First-principles data

Crystal & Space group & System & Functional & Result \\
\hline
TaVSn & Imma & on the lattice of TaVAl & r2SCAN meta-GGA & mean NN distance 2.655 Å; average nearest-neighbor distance at the 6-coordinate Sn site 2.545 Å \\
In5Ni & P4/mmm, no. 123 & on the lattice of Mg5Ni & r2SCAN meta-GGA & mean NN distance 2.894 Å; average distance from the In site to its first coordination shell 3.062 Å \\
sodium nickel oxide & P2_1/c, no. 14 & +4.5% shear strain between [100] and [010] & r2SCAN meta-GGA & mean NN distance 1.993 Å; shortest bond length from Ni to its first coordination sphere 1.897 Å; longest Ni bond length in the first coordination shell 2.127 Å \\
Mn2PtGe & P4/mmm, no. 123 & -3.6% uniaxial strain along [100], other dimensions held & r2SCAN meta-GGA & mean NN distance 2.705 Å; shortest bond length from Mn to its first coordination sphere 2.705 Å; longest Mn bond length in the first coordination shell 2.755 Å \\